Task: estimate the PBEsol+SOC result for a neutral Hf vacancy defect in trigonal Hf2PtS6 (P-3m1) (36-atom supercell) (remark: doubtful: the moment doesn't fit the electron count, so bands are partly filled on this k-mesh).
Answer: net magnetic moment of the simulation cell (spin only) 1.595 μB, maximum spin magnetic moment on a single atom 0.190 μB and maximum magnitude of the site-projected orbital moment 0.002 μB

Q: What does optPBE-vdW give for ScCo4Al (F-43m)?
A: The net magnetic moment of the simulation cell (spin only) is 13.7 μB and the maximum spin magnetic moment on a single atom is 0.950 μB.